DFT results

Q: What does rev-vdW-DF2 give for MgCd2Ir2Ag (I4mm) (remark: doubtful: it includes the strain energy of another functional's geometry)?
A: The energy of mixing ΔE_mix (reference states: Mg3Ir2Ag and Cd3Ir2Ag, both in space group P4/mmm) is -2.163 meV per atom.

Task: estimate the DFT-LDA result for MgCd5Ir4Ag2 (I4/mmm) (remark: doubtful: it includes the strain energy of another functional's geometry).
Answer: energy of mixing ΔE_mix (reference states: Mg3Ir2Ag and Cd3Ir2Ag, both in space group P4/mmm) -9.036 meV per atom